Simulation summary

According to r2SCAN meta-GGA, rock-salt scandium monosulfide has a G-modulus of 60 GPa and a Young's modulus of 152 GPa.
At the r2SCAN+rVV10 level, alpha-AgVO3 [C2/c] shows a G-modulus of 13 GPa and a Young's modulus of 35 GPa.
According to r2SCAN meta-GGA, Hf2IrRe [Fm-3m] has a G-modulus of 117 GPa and a Young's modulus of 299 GPa.
According to r2SCAN+rVV10, chalcopyrite BCuTe2 has a G-modulus of 47 GPa and a Young's modulus of 118 GPa.